| formula | case | theory | remark | ¹¹⁵In C_Q [MHz] | quadrupolar asymmetry parameter η_Q |
|---|---|---|---|---|---|
| amorphous InZnO_x (In/Zn = 5/1) | In atom (bonded to 6 O; 2.60 Å from the defect) at interstitial H (charge -1; as a hydroxyl; nearest metals Zn at 2.6 Å, In at 2.6 Å, In at 2.7 Å, In at 2.8 Å and In at 2.8 Å) | r²SCAN | such values missed their lab check, which had only other elements; a learned potential made the glass; it may ionize in a larger cell; metals trap two of the electrons, and in HSE06 such forms are almost never as stable as charge +1; includes a lasting rearrangement of the glass | 169 | 0.84 |